Computed values

At the PET-MAD-S 1.6 (machine-learned potential) level, K2LiRhF6 in #225 shows a formation energy per atom of -2.70 eV per atom.
At the PET-OMat-S (machine-learned potential) level, Ga5N2P2Sb in I-4m2 shows a bulk modulus B_0 of 82 GPa.